Compound	Space group	System	Functional	Result
Au3In2Sb5	R3m	-	hybrid DFT (HSE06)	formation energy 0.09 eV per atom
Al2Hf	P6/mmm	on the lattice of YAl2	DFT (r2SCAN)	electronic density of states near the Fermi level (within about 0.2 eV) 0.439 states/eV per atom; average v_F 6.500 10⁵ m/s